DFT results

adsorbate-free TiN(100) versus a-Si3N4 with coverages of 4.3 NH2 nm⁻² and 4.3 NH nm⁻², initial uptake of tricarbonyl(2,3-dimethylbutadiene)ruthenium after the inhibitor 3-hexyne (100 Pa; a layer with a one-molecule gap in each cell wherever it stays), p_precursor = 10 Pa by transition-state theory on rev-vdW-DF2//r²SCAN+rVV10 (no better than guessing on published processes) (remark: this method missed its lab check on sticking probabilities; first steps on ideal surfaces, not a film's selectivity; one patch of a glass that a learned potential made; the limits are for a further step that takes 1 s or no time; the slab has a lower form; this approach missed its lab check on selectivity) => lower-bound estimate of the decadic logarithm of the uptake-rate ratio of TiN(100) to Si3N4 at 150 °C 15.7, lower-bound estimate of the decadic logarithm of the uptake-rate ratio of TiN(100) to Si3N4 at 250 °C 12.1, upper-bound log10 uptake-rate ratio TiN(100)/Si3N4 at 150 °C 17.1, upper-bound log10 uptake-rate ratio TiN(100)/Si3N4 at 250 °C 13.4